Simulation summary

PET-MAD-S 1.6 (machine-learned potential) run on BaMgPt2Zn (I-4m2) finished: softest optical mode frequency at q = 0 (negative if unstable) = 83.23 cm^-1
r2SCAN+SOC run on CuHgAl4 (P4/mmm) finished: volume = 17.6 Å^3/atom
r²SCAN run on Cs2AgIrCl6 (Fm-3m) finished: softest optical mode frequency at q = 0 (negative if unstable) = 54.55 cm^-1, lattice thermal conductivity at 300 K, averaged over x, y and z = 0.751 W/m·K, isotopically pure lattice thermal conductivity κ_pure at 300 K, averaged over x, y and z = 0.768 W/m·K
SevenNet-l3i5 (machine-learned potential) run on PbSiGe6 (I-4) finished: transverse sound velocity vt of the polycrystalline aggregate = 2.035 km/s, Debye temperature from elastic constants = 231.3 K
BLYP run on Mg5TaO6 (C2/m) (remark: doubtful: a missing or small moment may come from starting with too little spin, or none) finished: volume = 10.5 Å^3/atom
GGA-PBEsol run on L12 YAl3 (Pm-3m) finished: volume = 18.8 Å^3/atom
DFT-LDA run on WSe2 (P63mc) finished: energy difference ΔE with respect to the trigonal prismatic 2H phase = 7.43 meV atom⁻¹
DFT-LDA run on SrSn2 (I41/amd) finished: average DOS within approximately ±0.2 eV of the Fermi level = 0.434 states/eV per atom
r2SCAN+rVV10 run on Ti3S4Se2 (Cm) finished: average DOS within approximately ±0.2 eV of the Fermi level = 0.137 states/eV per atom
PBEsol+DMFT run on VRhSb (F-43m), 5 GPa finished: max. long-lived d moment (PM state) = 1.153 μ_B, maximum short-time (τ = 0) d-shell moment = 2.195 μ_B, QP mass enhancement = 2.053
GGA-PBEsol run on AgRhS2 (P-3m1) finished: volume = 16.6 Å^3/atom
HSE run on Cu3In2Ge (P6/mmm) finished: theoretical E_gap = 0.00 eV
r2SCAN+D3(BJ) run on HOF (P212121), 4 GPa finished: theoretical direct band gap = 4.262 eV
GGA-PBEsol run on 33R-SiC, (11-20) in-plane biaxial strain of -0.5% finished: ΔE vs. the undeformed cell = 0.889 meV atom⁻¹, half-trace of the in-plane stress tensor (compression negative) = -2.772 GPa
r²SCAN run on MnIr5 (Cmmm) finished: density = 20.04 g cm⁻³, mean nearest-neighbour (NN) spacing = 2.705 Å, a = 3.827 Å, b lattice parameter = 11.51 Å, lattice parameter c = 3.825 Å, average distance from the Mn site to its 12 nearest neighbors = 2.708 Å
MGGAC run on In7As3Sb4 (R3m) (remark: doubtful: the gap is so narrow that the bands may be inverted) finished: directional harmonic mean hole mass ⟨1/mh*⟩⁻¹ = 0.145 m_0